Computed values

Rb3Ag3P2 in R-3m by r2SCAN+rVV10 => electron density-of-states effective mass 0.43 mₑ, effective density of states for electrons at T = 300 K 7e+18 cm^-3, energy separation to the next conduction band 0.59 eV, hole mass 1.1 mₑ, hole DOS mass mdh 2.3 mₑ, valence-band effective DOS at 300 K 8.6e+19 cm^-3
Sr2ZnCoO2S2 in P3m1 by r²SCAN => electron density-of-states effective mass 6.7 mₑ, effective density of states for electrons at T = 300 K 4.4e+20 cm^-3, energy of the next same-spin conduction band above the lowest conduction band 0.22 eV, hole mass 6.1 mₑ, hole DOS mass mdh 6.3 mₑ, valence-band effective DOS at 300 K 4e+20 cm^-3
SnS (stannous sulfide) in R3m by r2SCAN+rVV10 => electron density-of-states effective mass 1.1 mₑ, effective density of states for electrons at T = 300 K 2.7e+19 cm^-3, energy separation to the next conduction band 1.15 eV, hole mass 0.17 mₑ, hole DOS mass mdh 0.99 mₑ, valence-band effective DOS at 300 K 2.5e+19 cm^-3; vs experimental value: SnS (orthorhombic, Pnma): hole mass 0.95 m_e (density-of-states)
SrB2S4 in P2_1/c by r²SCAN => electron density-of-states effective mass 1.9 mₑ, effective density of states for electrons at T = 300 K 6.3e+19 cm^-3, energy separation to the next conduction band 0.00 eV, hole mass 1.7 mₑ, hole DOS mass mdh 2.4 mₑ, valence-band effective DOS at 300 K 9.5e+19 cm^-3
CsLaO2 in P6_3/mmc by r²SCAN => electron density-of-states effective mass 1.3 mₑ, effective density of states for electrons at T = 300 K 3.8e+19 cm^-3, energy separation to the next conduction band 0.41 eV, hole mass 2.7 mₑ, hole DOS mass mdh 4.2 mₑ, valence-band effective DOS at 300 K 2.1e+20 cm^-3
TeSeO4 in Cc by r²SCAN => electron density-of-states effective mass 2.3 mₑ, effective density of states for electrons at T = 300 K 8.8e+19 cm^-3, energy separation to the next conduction band 0.08 eV, hole mass 2.1 mₑ, hole DOS mass mdh 6.5 mₑ, valence-band effective DOS at 300 K 4.2e+20 cm^-3
C2H2KN9 in P2_1/c by r2SCAN+rVV10 => electron density-of-states effective mass 21 mₑ, effective density of states for electrons at T = 300 K 2.4e+21 cm^-3, energy separation to the next conduction band 0.00 eV, hole mass 4.7 mₑ, hole DOS mass mdh 7.1 mₑ, valence-band effective DOS at 300 K 4.7e+20 cm^-3
C2H6AuO2PS2 in P-1 by r2SCAN+rVV10 => electron density-of-states effective mass 4.0 mₑ, effective density of states for electrons at T = 300 K 2e+20 cm^-3, energy separation to the next conduction band 0.32 eV, hole mass 0.77 mₑ, hole DOS mass mdh 4.9 mₑ, valence-band effective DOS at 300 K 2.7e+20 cm^-3